{"formula": "molybdenum sulfide (Mo₃S₄)", "sg": "R3̄", "case": "point defect C_{S} (4-fold site), 1/16 substitution", "xc": "r²SCAN-L", "remark": "doubtful: it includes the strain energy of another functional's geometry", "energy of substitution [eV]": 2.88}
{"formula": "B-Ta2O5", "sg": "C2/c", "case": "Cu substituting for Ta, 1 in 12", "xc": "r²SCAN", "energy of substitution [eV]": 13.18}
{"formula": "Hf₈C₃N₂", "sg": "C2/m", "case": "point defect B_{C} (site 2 of 2), 1/6 substitution", "xc": "HSE06", "remark": "doubtful: it includes the strain energy of another functional's geometry", "energy of substitution [eV]": 0.88}
{"formula": "intermetallic Pd₃Au₃Ga₂", "sg": "P6̄2m", "case": "point defect Li_{Pd}, 1/9 substitution", "xc": "PET-OMat-S (machine-learned potential)", "energy of substitution [eV]": -0.25}
{"formula": "L12 FeNi₃", "sg": "Pm3̄m", "case": "point defect Pd_{Fe}, 1/8 substitution", "xc": "HSE06", "remark": "doubtful: it includes the strain energy of another functional's geometry", "energy of substitution [eV]": 1.17}
{"formula": "double perovskite FeCa₂SbO₆", "case": "point defect Mn_{Fe}, 1/4 substitution", "xc": "PBEsol", "remark": "not the ground state", "energy of substitution [eV]": -1.08}
{"formula": "W₂Se₃Te", "sg": "P1", "case": "point defect Bi_{Se} (site 5 of 6), 1/12 substitution", "xc": "r²SCAN+D3(BJ)", "energy of substitution [eV]": 2.53}
{"formula": "A15 Mo₃Si", "sg": "Pm3̄n", "case": "point defect Sr_{Mo}, 1/24 substitution", "xc": "r²SCAN+D3(BJ)-ATM+SOC", "energy of substitution [eV]": 5.18}
{"formula": "ruthenium oxide (RuO₂)", "sg": "P4₂/mnm", "case": "point defect Mo_{Ru}, 1/8 substitution", "xc": "r²SCAN", "energy of substitution [eV]": -2.64}
{"formula": "hafnium telluride (Hf₃Te₂)", "sg": "I4/mmm", "case": "point defect Ir_{Hf} (10-fold site), 1/15 substitution", "xc": "r²SCAN+rVV10", "remark": "doubtful", "energy of substitution [eV]": 0.37}
{"formula": "intermetallic Zr₆PtPd", "sg": "Pm3̄", "case": "point defect Ti_{Zr}, 1/24 substitution", "xc": "OFR2", "remark": "doubtful: it includes the strain energy of another functional's geometry", "energy of substitution [eV]": 0.09}
{"formula": "intermetallic IrPtNi₄Al₆", "sg": "P1", "case": "point defect Ge_{Al} (site 4 of 6), 1/18 substitution", "xc": "LDA", "remark": "doubtful: it includes the strain energy of another functional's geometry", "energy of substitution [eV]": 1.56}